First-principles data

compound & symmetry & theory & result \\
\hline
HgAgRbCl$_{4}$ & P2$_{1}$/m & r2SCAN+rVV10 & mean Bader basin volume V$_{Bader}$ of Rb 27.7 Å^3; mean Bader basin volume V$_{Bader}$ of Ag 19.9 Å^3; mean Bader basin volume V$_{Bader}$ of Hg 22.9 Å^3; mean Bader basin volume V$_{Bader}$ of Cl 30.7 Å^3 \\
PdNi$_{2}$Sc$_{2}$ & P4/mbm & r²SCAN & unscreened plasma frequency 4.06 eV; r.m.s. Fermi speed 4.30 ×10⁵ m/s; ρ·λ 13.6 ×10⁻¹⁶ Ω m²; smallest principal plasma frequency 3.93 eV; largest intraband plasma frequency 4.30 eV; resistivity scaling figure of merit ρλ for the best axis 13.1 ×10⁻¹⁶ Ω m² \\